First-principles data

Formula; System; Theory; Remark; Result
Ti(N(CH3)2)2Cl2 adsorbed on N/Ti-terminated TiN(100); -; rev-vdW-DF2; -; "zero-point energy change on adsorption 0.09 eV; net Bader charge on the adsorbate -0.78 e; work function change on adsorption (one adsorbate per 1.07 nm²) 0.36 eV; highest harmonic wavenumber of the adsorbate 3070 cm-1"
Ni(111) with adsorbed (CH₃)₃CNH₂; -; rev-vdW-DF2; -; "zero-point energy change on adsorption 0.04 eV; net Bader charge on the adsorbate 0.11 e; work function change on adsorption (one adsorbate per 0.85 nm²) -1.43 eV; highest harmonic wavenumber of the adsorbate 3330 cm-1"
W(110) with adsorbed AlBr; -; rev-vdW-DF2; -; "zero-point energy change on adsorption 0.04 eV; net Bader charge on the adsorbate 0.53 e; work function change on adsorption (one adsorbate per 1.14 nm²) 0.36 eV; highest harmonic wavenumber of the adsorbate 471 cm-1"
Cu(111) with adsorbed CH₃NH₂; -; rev-vdW-DF2; -; "zero-point energy change on adsorption 0.07 eV; net Bader charge on the adsorbate 0.10 e; work function change on adsorption (one adsorbate per 0.9 nm²) -1.05 eV; highest harmonic wavenumber of the adsorbate 3406 cm-1"
MoH2(EtCp)2 adsorbed on Mo(110); -; rev-vdW-DF2; -; "zero-point energy change on adsorption -0.22 eV; net Bader charge on the adsorbate -1.50 e; work function change on adsorption (one adsorbate per 1.75 nm²) -1.07 eV; highest harmonic wavenumber of the adsorbate 3136 cm-1"
CH2CHCCH adsorbed on Mo/Si-terminated tetragonal MoSi2(110); -; rev-vdW-DF2; -; "zero-point energy change on adsorption 0.11 eV; net Bader charge on the adsorbate -1.83 e; work function change on adsorption (one adsorbate per 1.25 nm²) -0.17 eV; highest harmonic wavenumber of the adsorbate 3107 cm-1"
c-CH₂CH₂CH₂CHCH on CoSi₂(110) with mixed Co/Si termination; -; rev-vdW-DF2; -; "zero-point energy change on adsorption 0.04 eV; net Bader charge on the adsorbate -1.16 e; work function change on adsorption (one adsorbate per 1.21 nm²) -0.46 eV; highest harmonic wavenumber of the adsorbate 2991 cm-1"
Hacac adsorbed on Sc/Si-terminated ScSi(010) (axes c < a < b); Hacac: acetylacetone (enol); rev-vdW-DF2; the program warned about an electronic state; "zero-point energy change on adsorption -0.03 eV; net Bader charge on the adsorbate -1.39 e; work function change on adsorption (one adsorbate per 1.16 nm²) 0.16 eV; highest harmonic wavenumber of the adsorbate 3114 cm-1"
Ir(111) with adsorbed CH₃CHCH₂; -; rev-vdW-DF2; -; "zero-point energy change on adsorption 0.04 eV; net Bader charge on the adsorbate -0.09 e; work function change on adsorption (one adsorbate per 1.03 nm²) -0.54 eV; highest harmonic wavenumber of the adsorbate 3006 cm-1"
CH3CCC(CH3)O adsorbed on Al/Rh-terminated RhAl(110); -; rev-vdW-DF2; -; "zero-point energy change on adsorption 0.04 eV; net Bader charge on the adsorbate -1.19 e; work function change on adsorption (one adsorbate per 1.01 nm²) -0.79 eV; highest harmonic wavenumber of the adsorbate 3054 cm-1"
Ir(EtCp)(cod) adsorbed on Al/Ir-terminated IrAl(110); cod: 1,5-cyclooctadiene; rev-vdW-DF2; -; "zero-point energy change on adsorption -0.05 eV; net Bader charge on the adsorbate 0.02 e; work function change on adsorption (one adsorbate per 1.79 nm²) -0.70 eV; highest harmonic wavenumber of the adsorbate 3152 cm-1"
RhCl(PF3)2 adsorbed on Rh(211); -; rev-vdW-DF2; "a bond is so stretched that an adsorbate may be little more than its pieces; some starts fell apart, so it may be short-lived"; "zero-point energy change on adsorption -0.03 eV; net Bader charge on the adsorbate -0.46 e; work function change on adsorption (one adsorbate per 1.78 nm²) 0.33 eV; highest harmonic wavenumber of the adsorbate 831 cm-1"
CO adsorbed on the Si-terminated NbSi₂(101̄2) surface; -; rev-vdW-DF2; -; "zero-point energy change on adsorption 0.07 eV; net Bader charge on the adsorbate -0.37 e; work function change on adsorption (one adsorbate per 1.53 nm²) 0.05 eV; highest harmonic wavenumber of the adsorbate 1946 cm-1"
MoF₄* on the Mo/N-terminated β-Mo₂N(001) surface; -; rev-vdW-DF2; -; "zero-point energy change on adsorption 0.07 eV; net Bader charge on the adsorbate -1.36 e; work function change on adsorption (one adsorbate per 1.08 nm²) 0.21 eV; highest harmonic wavenumber of the adsorbate 497 cm-1"
Ru(0001) with adsorbed BH₂F; -; rev-vdW-DF2; a bond is so stretched that an adsorbate may be little more than its pieces; "zero-point energy change on adsorption -0.08 eV; net Bader charge on the adsorbate -0.25 e; work function change on adsorption (one adsorbate per 1.02 nm²) 0.12 eV; highest harmonic wavenumber of the adsorbate 1858 cm-1"
Al(CH₃CH(CH₂)CH₃)2Br adsorbed on the Al/Sc-terminated Al₃Sc(111) surface; -; rev-vdW-DF2; -; "zero-point energy change on adsorption -0.03 eV; net Bader charge on the adsorbate -0.52 e; work function change on adsorption (one adsorbate per 2.03 nm²) -0.11 eV; highest harmonic wavenumber of the adsorbate 3005 cm-1"
SiBr4 adsorbed on Si-terminated C54-TiSi2(111); -; rev-vdW-DF2; -; "zero-point energy change on adsorption 0.02 eV; net Bader charge on the adsorbate -0.04 e; work function change on adsorption (one adsorbate per 1.36 nm²) -0.09 eV; highest harmonic wavenumber of the adsorbate 471 cm-1"
fluorine adatom at the silicon-terminated (112) face of tetragonal WSi₂; -; rev-vdW-DF2; -; "zero-point energy change on adsorption 0.05 eV; net Bader charge on the adsorbate -0.87 e; work function change on adsorption (one adsorbate per 1.24 nm²) 0.21 eV; highest harmonic wavenumber of the adsorbate 613 cm-1"
SiF₄ adsorbed on the Si-terminated Mo₃Si(110) surface; -; rev-vdW-DF2; -; "zero-point energy change on adsorption 0.02 eV; net Bader charge on the adsorbate -0.06 e; work function change on adsorption (one adsorbate per 1.35 nm²) -0.04 eV; highest harmonic wavenumber of the adsorbate 984 cm-1"
CO₂ on the γ-TiAl(110) surface terminated by Al; -; rev-vdW-DF2; -; "zero-point energy change on adsorption -0.02 eV; net Bader charge on the adsorbate -2.17 e; work function change on adsorption (one adsorbate per 1.37 nm²) 0.17 eV; highest harmonic wavenumber of the adsorbate 1114 cm-1"
MeCpH adsorbed on Si-terminated PtSi(011) (axes b < a < c); MeCpH: 1-methylcyclopentadiene; rev-vdW-DF2; -; "zero-point energy change on adsorption 0.07 eV; net Bader charge on the adsorbate -1.05 e; work function change on adsorption (one adsorbate per 1.58 nm²) -0.47 eV; highest harmonic wavenumber of the adsorbate 3101 cm-1"
surface-bound Al(N(CH₃)₂)2(acac) on CoAl(110) terminated by both aluminum and cobalt atoms; acac: acetylacetonate; rev-vdW-DF2; -; "zero-point energy change on adsorption 0.01 eV; net Bader charge on the adsorbate -1.43 e; work function change on adsorption (one adsorbate per 1.6 nm²) -0.82 eV; highest harmonic wavenumber of the adsorbate 3022 cm-1"
Ru(tmm)(CO)3 adsorbed on Al-terminated RuAl(100); tmm: trimethylenemethane; rev-vdW-DF2; -; "zero-point energy change on adsorption -0.05 eV; net Bader charge on the adsorbate -1.73 e; work function change on adsorption (one adsorbate per 1.61 nm²) 0.47 eV; highest harmonic wavenumber of the adsorbate 3125 cm-1"
HN(CH3)2 adsorbed on Al-terminated θ-CuAl2(001); -; rev-vdW-DF2; -; "zero-point energy change on adsorption 0.07 eV; net Bader charge on the adsorbate -0.13 e; work function change on adsorption (one adsorbate per 1.46 nm²) -0.65 eV; highest harmonic wavenumber of the adsorbate 3181 cm-1"
atomic F adsorbed on Ru/Si-terminated CsCl-type RuSi(110); -; rev-vdW-DF2; -; "zero-point energy change on adsorption 0.05 eV; net Bader charge on the adsorbate -0.87 e; work function change on adsorption (one adsorbate per 0.97 nm²) 0.33 eV; highest harmonic wavenumber of the adsorbate 599 cm-1"
HCl adsorbed on Al-terminated Al3Ti(110); -; rev-vdW-DF2; -; "zero-point energy change on adsorption 0.01 eV; net Bader charge on the adsorbate -0.11 e; work function change on adsorption (one adsorbate per 1.4 nm²) 0.27 eV; highest harmonic wavenumber of the adsorbate 2482 cm-1"
atomic F adsorbed on Al/Ni-terminated NiAl(110); -; rev-vdW-DF2; -; "zero-point energy change on adsorption 0.04 eV; net Bader charge on the adsorbate -0.88 e; work function change on adsorption (one adsorbate per 0.94 nm²) 0.50 eV; highest harmonic wavenumber of the adsorbate 555 cm-1"
SiCl3N(C(CH3)(NCH(CH3)2))(CH(CH3)2) adsorbed on Ni/Si-terminated NiSi(111); -; rev-vdW-DF2; a lower, chelated state may have been missed; "zero-point energy change on adsorption -0.04 eV; net Bader charge on the adsorbate -1.25 e; work function change on adsorption (one adsorbate per 1.54 nm²) -0.18 eV; highest harmonic wavenumber of the adsorbate 3050 cm-1"
cyclo[C(CHCH3)CHCHCHCH] adsorbed on Ni-terminated δ-Ni2Si(100) (axes b < a < c); -; rev-vdW-DF2; -; "zero-point energy change on adsorption -0.02 eV; net Bader charge on the adsorbate -0.37 e; work function change on adsorption (one adsorbate per 1.05 nm²) -0.80 eV; highest harmonic wavenumber of the adsorbate 3107 cm-1"
AlH(CH₃)F adsorbed on the Al-terminated Al₃Ta(110) surface; -; rev-vdW-DF2; -; "zero-point energy change on adsorption 0.05 eV; net Bader charge on the adsorbate -0.85 e; work function change on adsorption (one adsorbate per 1.4 nm²) 0.14 eV; highest harmonic wavenumber of the adsorbate 3004 cm-1"
Pt(111) with adsorbed CH₂C(OH)CHCO; -; rev-vdW-DF2; -; "zero-point energy change on adsorption 0.04 eV; net Bader charge on the adsorbate 0.01 e; work function change on adsorption (one adsorbate per 1.29 nm²) -0.32 eV; highest harmonic wavenumber of the adsorbate 3576 cm-1"
chd adsorbed on Si-terminated Mo5Si3(110); chd: 1,3-cyclohexadiene; rev-vdW-DF2; -; "zero-point energy change on adsorption 0.04 eV; net Bader charge on the adsorbate -1.27 e; work function change on adsorption (one adsorbate per 1.01 nm²) -0.83 eV; highest harmonic wavenumber of the adsorbate 3037 cm-1"